Calculated properties

| crystal | symmetry | system | theory | remark | result |
|---|---|---|---|---|---|
| HfVSe$_{4}$ | P2/m, monoclinic | -1.5% biaxial strain parallel to (100) | PBE+D3(BJ) | - | total magnetic moment per atom 0.19 μB/atom |
| epsilon-TiH2 | I4/mmm | -0.5% biaxial strain in the (110) plane | revPBE | without LO-TO splitting | maximum zone-center phonon frequency (no LO-TO splitting) 1318 cm^-1 |